First-principles data

At the HISS level, MgIn3 in I4/mmm shows an electronic density of states near the Fermi level (within about 0.2 eV) of 0.349 states/eV per atom and a mean Fermi speed of 13.71 10⁵ m/s.

According to HISS, TiIr5P in P4/mmm (on the lattice of TiPt5P) has an electronic density of states near the Fermi level (within about 0.2 eV) of 0.312 states/eV per atom.

According to vdW-DF-cx, WAlN2 in #156 has an electronic density of states near the Fermi level (within about 0.2 eV) of 0.666 states/eV per atom and a mean Fermi speed of 2.424 10⁵ m/s.

According to HSE06 hybrid DFT, Ti3IrCuIn3 in P-6 has an electronic density of states near the Fermi level (within about 0.2 eV) of 0.535 states/eV per atom.

At the DFT (PBEsol) level, InAl2BSb4 in #38 shows an electronic density of states near the Fermi level (within about 0.2 eV) of 0.067 states/eV per atom, a GH of 29.14 GPa, an isotropic Young's modulus in the Voigt–Reuss–Hill (VRH) scheme of 74.27 GPa, a polycrystalline Poisson's ratio ν (Hill average) of 0.274, a hardness (Vickers, empirical estimate) of 4.401 GPa and a longitudinal sound velocity vl (polycrystalline) of 4.308 km/s.

At the HSE06 hybrid DFT level, CaLa2Ga3 in #123 shows an electronic density of states near the Fermi level (within about 0.2 eV) of 0.576 states/eV per atom.

At the r2SCAN meta-GGA level, Y3Rh2Ag in P4/mmm (+1.5% biaxial strain in the (001) plane, other dimensions held) (remark: doubtful) shows an electronic density of states near the Fermi level (within about 0.2 eV) of 0.719 states/eV per atom and an E(ε) − E(0) of 6.331 meV per atom.

At the WC level, YPd5Si in #123 shows an electronic density of states near the Fermi level (within about 0.2 eV) of 0.148 states/eV per atom.